Simulation summary

Within r²SCAN+rVV10, layered hexagonal GaN alloyed with Sb (8.33% of the cation sublattice), flat layers imposed (zero external stress, random alloy modelled by one Ga44Sb4N48 SQS) is found to have an effective coordination number of Ga of 3.6, an average bond length of Ga of 1.952 Å, an effective coordination number of Sb of 3.7, an average bond length of Sb of 2.184 Å, an effective coordination number of N of 3.5 and an average bond length of N of 1.958 Å.
GaN in the NaCl (B1) structure containing 12.5% magnesium and 12.5% silicon on the metal sites (zero external stress, random alloy modelled by one Ga36Mg6Si6N48 SQS) was studied in r²SCAN+rVV10, where its effective coordination number of Ga equals 5.8, its average bond length of Ga equals 2.094 Å, its effective coordination number of Si equals 5.8, its average bond length of Si equals 1.938 Å, its effective coordination number of Mg equals 5.9 and its average bond length of Mg equals 2.164 Å.
Within r²SCAN+rVV10, Zn/Si co-substituted wurtzite GaN with cation-site fractions of 12.5% Zn and 12.5% Si (zero external stress, random alloy modelled by one Ga36Zn6Si6N48 SQS) is found to have an effective coordination number of Ga of 3.9, an average bond length of Ga of 1.937 Å, an effective coordination number of Si of 3.9, an average bond length of Si of 1.776 Å, an effective coordination number of Zn of 3.9 and an average bond length of Zn of 2.007 Å.
Within r²SCAN+rVV10, polar Pca2₁ Hf0.5Zr0.5O2 containing Ga on 6.25% of cation sites together with compensating O-site vacancies on 1.56% of O sites (lattice-matched to the polar phase's (001) plane under +2% biaxial strain, own minimum-energy orientation, cation disorder from a single Hf15Zr15Ga2O63 SQS) is found to have an effective coordination number of Ga of 4.9, an average bond length of Ga of 1.966 Å, an effective coordination number of Hf of 6.5, an average bond length of Hf of 2.132 Å, an effective coordination number of Zr of 6.4 and an average bond length of Zr of 2.142 Å.
Within r²SCAN+rVV10, layered hexagonal (held flat) GaN with Y on 25% of the cation sites (stress-free, one quasi-random Ga36Y12N48 cell) is found to have an effective coordination number of Ga of 3.6, an average bond length of Ga of 1.976 Å, an effective coordination number of Y of 4.6, an average bond length of Y of 2.252 Å, an effective coordination number of N of 3.5 and an average bond length of N of 2.021 Å.
Within r²SCAN+rVV10, Ga-substituted wurtzite AlN (83.3% cation-site substitution) (zero external stress, random alloy modelled by one Ga40Al8N48 SQS) is found to have an effective coordination number of Ga of 4.0, an average bond length of Ga of 1.943 Å, an effective coordination number of Al of 4.0, an average bond length of Al of 1.893 Å, an effective coordination number of N of 4.0 and an average bond length of N of 1.934 Å.
zincblende GaN with 50% Lu cation substitution (zero external stress, random alloy modelled by one Ga24Lu24N48 SQS) was studied in r²SCAN+rVV10, where its effective coordination number of Ga equals 4.0, its average bond length of Ga equals 1.985 Å, its effective coordination number of Lu equals 4.0, its average bond length of Lu equals 2.172 Å, its effective coordination number of N equals 3.8 and its average bond length of N equals 2.056 Å.
Within r²SCAN+rVV10, halite-type Al0.67Sc0.33N with gallium replacing 33.3% of the host cations (zero external stress, random alloy modelled by one Sc16Al16Ga16N48 SQS) is found to have an effective coordination number of Ga of 5.8, an average bond length of Ga of 2.121 Å, an effective coordination number of Sc of 5.9, an average bond length of Sc of 2.179 Å, an effective coordination number of Al of 5.9 and an average bond length of Al of 2.077 Å.
Within r²SCAN+rVV10, La-substituted wurtzite Ga0.75Sc0.25N (2.08% cation-site substitution) (zero external stress, random alloy modelled by one Ga35Sc12LaN48 SQS) is found to have an effective coordination number of Ga of 4.0, an average bond length of Ga of 1.958 Å, an effective coordination number of Sc of 4.0, an average bond length of Sc of 2.078 Å, an effective coordination number of La of 4.0 and an average bond length of La of 2.318 Å.
Within r²SCAN+rVV10, Gd-substituted wurtzite GaN (16.7% cation-site substitution) ((0001) film, -2% epitaxial strain, one Ga40Gd8N48 SQS supercell) is found to have an effective coordination number of Ga of 4.0, an average bond length of Ga of 1.944 Å, an effective coordination number of Gd of 4.0, an average bond length of Gd of 2.227 Å, an effective coordination number of N of 3.7 and an average bond length of N of 1.961 Å.
Lu-substituted wurtzite GaN (8.33% cation-site substitution) (zero external stress, random alloy modelled by one Ga44Lu4N48 SQS) was studied in r²SCAN+rVV10, where its effective coordination number of Ga equals 4.0, its average bond length of Ga equals 1.951 Å, its effective coordination number of Lu equals 4.0, its average bond length of Lu equals 2.144 Å, its effective coordination number of N equals 3.9 and its average bond length of N equals 1.959 Å.
wurtzite Ga0.75Sc0.25N with Al on 25% of the cation sites (stress-free, one quasi-random Ga24Sc12Al12N48 cell) was studied in r²SCAN+rVV10, where its effective coordination number of Ga equals 4.0, its average bond length of Ga equals 1.954 Å, its effective coordination number of Al equals 4.0, its average bond length of Al equals 1.904 Å, its effective coordination number of Sc equals 4.0 and its average bond length of Sc equals 2.074 Å.
Mg/Ti co-substituted wurtzite GaN with cation-site fractions of 12.5% Mg and 12.5% Ti (zero external stress, random alloy modelled by one Ga36Mg6Ti6N48 SQS) was studied in r²SCAN+rVV10, where its effective coordination number of Ga equals 3.9, its average bond length of Ga equals 1.946 Å, its effective coordination number of Ti equals 3.9, its average bond length of Ti equals 1.926 Å, its effective coordination number of Mg equals 4.0 and its average bond length of Mg equals 2.048 Å.
GaN, layered hexagonal, buckling suppressed by constraint, cation-site dopants Ca (25%) and Ta (12.5%) (zero external stress, random alloy modelled by one Ga30Ca12Ta6N48 SQS) was studied in r²SCAN+rVV10, where its effective coordination number of Ga equals 3.9, its average bond length of Ga equals 2.005 Å, its effective coordination number of Ta equals 4.2, its average bond length of Ta equals 2.004 Å, its effective coordination number of Ca equals 4.8 and its average bond length of Ca equals 2.291 Å.
rock salt GaN with Er on 50% of the cation sites (stress-free, one quasi-random Ga24Er24N48 cell) was studied in r²SCAN+rVV10, where its effective coordination number of Ga equals 4.1, its average bond length of Ga equals 2.061 Å, its effective coordination number of Er equals 5.7, its average bond length of Er equals 2.355 Å, its effective coordination number of N equals 4.5 and its average bond length of N equals 2.183 Å.
Sc-substituted wurtzite GaN (41.7% cation-site substitution) ((0001) film, -3% epitaxial strain, one Ga28Sc20N48 SQS supercell) was studied in r²SCAN+rVV10, where its effective coordination number of Ga equals 4.0, its average bond length of Ga equals 1.944 Å, its effective coordination number of Sc equals 4.0, its average bond length of Sc equals 2.056 Å, its effective coordination number of N equals 3.9 and its average bond length of N equals 1.983 Å.
h-BN-like GaN with 6.25% Ge and 2.08% compensating vacancies on the cation sublattice, constrained to be planar (zero external stress, random alloy modelled by one Ga44Ge3N48 SQS) was studied in r²SCAN+rVV10, where its effective coordination number of Ga equals 3.5, its average bond length of Ga equals 1.932 Å, its effective coordination number of Ge equals 3.8, its average bond length of Ge equals 1.878 Å, its effective coordination number of N equals 3.5 and its average bond length of N equals 1.929 Å.
Within r²SCAN+rVV10, halite-type Al0.75Sc0.25N with gallium replacing 33.3% of the host cations (zero external stress, random alloy modelled by one Al20Ga16Sc12N48 SQS) is found to have an effective coordination number of Ga of 5.9, an average bond length of Ga of 2.110 Å, an effective coordination number of Sc of 5.9, an average bond length of Sc of 2.172 Å, an effective coordination number of Al of 5.9 and an average bond length of Al of 2.066 Å.
Within r²SCAN+rVV10, zinc blende GaN with Zn on 8.33% of the cation sites and Nb on 4.17% of the cation sites (stress-free, one quasi-random Ga42Zn4Nb2N48 cell) is found to have an effective coordination number of Ga of 3.9, an average bond length of Ga of 1.944 Å, an effective coordination number of Nb of 4.0, an average bond length of Nb of 1.948 Å, an effective coordination number of Zn of 3.9 and an average bond length of Zn of 2.016 Å.
layered hexagonal (held flat) GaN with Lu on 8.33% of the cation sites (clamped to the wurtzite phase's (0001) plane at +1% biaxial strain, one quasi-random Ga44Lu4N48 cell) was studied in r²SCAN+rVV10, where its effective coordination number of Ga equals 3.1, its average bond length of Ga equals 1.869 Å, its effective coordination number of Lu equals 4.3, its average bond length of Lu equals 2.142 Å, its effective coordination number of N equals 3.0 and its average bond length of N equals 1.878 Å.
the flat-layered hexagonal phase of GaN, with out-of-plane buckling not allowed (-3% biaxial strain relative to the wurtzite phase's (0001) plane) was studied in r²SCAN+rVV10, where its effective coordination number of Ga equals 3.2, its average bond length of Ga equals 1.850 Å, its effective coordination number of N equals 3.2 and its average bond length of N equals 1.849 Å.
GaN in the NaCl (B1) structure containing 6.25% zinc and 2.08% molybdenum on the metal sites (zero external stress, random alloy modelled by one Ga44Zn3MoN48 SQS) was studied in r²SCAN+rVV10, where its effective coordination number of Ga equals 5.9, its average bond length of Ga equals 2.104 Å, its effective coordination number of Zn equals 5.9, its average bond length of Zn equals 2.179 Å, its effective coordination number of Mo equals 4.7 and its average bond length of Mo equals 1.974 Å.
Within r²SCAN+rVV10, Ca-doped GaN in the planar-constrained layered hexagonal phase (6.25% cation substitution, compensating vacancies at 2.08% of N sites) (zero external stress, random alloy modelled by one Ga45Ca3N47 SQS) is found to have an effective coordination number of Ga of 3.7, an average bond length of Ga of 1.962 Å, an effective coordination number of Ca of 4.2, an average bond length of Ca of 2.259 Å, an effective coordination number of N of 3.7 and an average bond length of N of 1.968 Å.
Within r²SCAN+rVV10, Mg/Hf co-substituted wurtzite GaN with cation-site fractions of 4.17% Mg and 4.17% Hf (zero external stress, random alloy modelled by one Ga44Mg2Hf2N48 SQS) is found to have an effective coordination number of Ga of 4.0, an average bond length of Ga of 1.947 Å, an effective coordination number of Mg of 4.0, an average bond length of Mg of 2.044 Å, an effective coordination number of Hf of 4.0 and an average bond length of Hf of 2.036 Å.
layered hexagonal Ga0.75Sc0.25N alloyed with Y (4.17% of the cation sublattice), flat layers imposed (zero external stress, random alloy modelled by one Ga34Sc12Y2N48 SQS) was studied in r²SCAN+rVV10, where its effective coordination number of Ga equals 3.9, its average bond length of Ga equals 1.991 Å, its effective coordination number of Sc equals 4.6, its average bond length of Sc equals 2.123 Å, its effective coordination number of Y equals 4.8 and its average bond length of Y equals 2.231 Å.